Computed values

formula & symmetry & system & method & remark & result \\
\hline
3C-SiC & F-43m, No. 216 & Sb$_{\mathrm{Si}}$ defect & r2SCAN with HSE06 band edges & a further charge may be stable; this method missed its lab check & q$_{max}$ (stable charge states) 1 e; lower limit of the stable charge states 0.00 e \\
YAl3N4 & Cm & Sb on Y's site, an ordered alloy & r2SCAN with HSE06 band edges & a further charge may be stable & q$_{max}$ (stable charge states) 2 e; lower limit of the stable charge states 0.00 e \\
tetragonal PbTiO$_{3}$ & - & Mg$_{\mathrm{i}}$ defect & r2SCAN with HSE06 band edges & a lower state may be missing; a further charge may be stable & q$_{max}$ (stable charge states) 2 e; lower limit of the stable charge states 0.00 e \\
YAG (Y$_{3}$Al$_{5}$O$_{12}$) & - & C$_{\mathrm{Y}}$ defect & DFT-HSE06 & this method missed its lab check & q$_{max}$ (stable charge states) 1 e \\
α-GeSe & - & Ni$_{\mathrm{Ge}}$ defect & r2SCAN+rVV10 with HSE06 band edges & this method missed its lab check & q$_{max}$ (stable charge states) 0.00 e; lower limit of the stable charge states -2 e \\
C & Fd-3m, No. 227 & Pt$_{\mathrm{i}}$ defect & DFT-HSE06 & a lower state may be missing; this method missed its lab check & q$_{max}$ (stable charge states) 2 e \\
zinc-blende GeSi & F-43m, No. 216 & Co$_{\mathrm{Ge}}$ defect & DD-RSH-CAM & this method missed its lab check & q$_{max}$ (stable charge states) 0.00 e \\
magnesium oxide MgO & Fm-3m, No. 225 & Rh$_{\mathrm{Mg}}$ defect & r2SCAN with HSE06 band edges & a charge may not be stable; the carriers may be the host's own & q$_{max}$ (stable charge states) 3 e \\
ferroelectric orthorhombic ZrO$_{2}$ & - & Hf$_{\mathrm{Zr}}$ defect & DD-RSH-CAM & the carriers may be the host's own; a charge may not be stable & q$_{max}$ (stable charge states) 2 e \\
wurtzite InN & P6$_{3}$mc, No. 186 & Cl$_{\mathrm{i}}$ defect & DFT-HSE06 & a lower state may be missing; this method missed its lab check & q$_{max}$ (stable charge states) 1 e; lower limit of the stable charge states 0.00 e \\
rutile SnO2 & P42/mnm & Cu on Sn's site & DD-RSH-CAM & this method missed its lab check & q$_{max}$ (stable charge states) 1 e; lower limit of the stable charge states -2 e \\
3R-MoS$_{2}$ & - & Al$_{\mathrm{Mo}}$ defect & r2SCAN+rVV10 with HSE06 band edges & this method missed its lab check & q$_{max}$ (stable charge states) 0.00 e \\
scandium aluminum nitride ScAl$_{7}$N$_{8}$ & Cm, No. 8 & W$_{\mathrm{Al}}$ defect, chemically ordered alloy, 2a site, 4 N neighbors, mean bond length 1.91 Å & r2SCAN with HSE06 band edges & - & q$_{max}$ (stable charge states) 3 e; lower limit of the stable charge states -2 e \\
ferroelectric LiTaO$_{3}$ & - & P$_{\mathrm{i}}$ defect & DD-RSH-CAM & a lower state may be missing; this method missed its lab check & q$_{max}$ (stable charge states) 5 e; lower limit of the stable charge states -3 e \\
α-GeTe & R3m & Sb on Ge's site & DD-RSH-CAM & a further charge may be stable; this method missed its lab check & q$_{max}$ (stable charge states) 1 e; lower limit of the stable charge states 0.00 e \\
2H-MoSe$_{2}$ & - & Re$_{\mathrm{Mo}}$ defect & r2SCAN+rVV10 with HSE06 band edges & - & q$_{max}$ (stable charge states) 1 e \\
an adatom of Mo on free-standing monolayer 2H-MoTe2 & - & - & dielectric-dependent range-separated hybrid r2SCAN & a charge is only barely stable & upper end of the range of stable charges 1 e; lower limit of the stable charge-state range -1 e \\
ferroelectric LiNbO$_{3}$ & R3c, No. 161 & Sn$_{\mathrm{Nb}}$ defect & DFT-HSE06 & a further charge may be stable; not checked against measurements & q$_{max}$ (stable charge states) 3 e; lower limit of the stable charge states -1 e \\
wurtzite BeO & P6$_{3}$mc, No. 186 & F$_{\mathrm{O}}$ defect & DFT-HSE06 & the carriers may be the host's own; a further charge may be stable; this method missed its lab check & q$_{max}$ (stable charge states) 1 e; lower limit of the stable charge states -1 e \\
rutile TiO$_{2}$ & - & K$_{\mathrm{i}}$ defect & r2SCAN with HSE06 band edges & a lower state may be missing; a further charge may be stable & q$_{max}$ (stable charge states) 1 e; lower limit of the stable charge states 0.00 e \\
rutile GeO$_{2}$ & P4$_{2}$/mnm, No. 136 & H$_{\mathrm{i}}$ defect & r2SCAN with HSE06 band edges & - & q$_{max}$ (stable charge states) 1 e; lower limit of the stable charge states 0.00 e \\
B-Ta$_{2}$O$_{5}$ & - & Ru$_{\mathrm{Ta}}$ defect & DD-RSH-CAM & a further charge may be stable & q$_{max}$ (stable charge states) 3 e; lower limit of the stable charge states -3 e \\
HfO2 & Pca21 & interstitial Cu & DD-RSH-CAM & a lower state may be missing; the carriers may be the host's own; a charge may not be stable; a further charge may be stable; this method missed its lab check & q$_{max}$ (stable charge states) 3 e \\
hafnium zirconium oxide HfZrO$_{4}$ & P-1, No. 2 & As$_{\mathrm{Zr}}$ defect, atomically ordered alloy & DFT-HSE06 & this method missed its lab check & q$_{max}$ (stable charge states) 1 e; lower limit of the stable charge states -1 e \\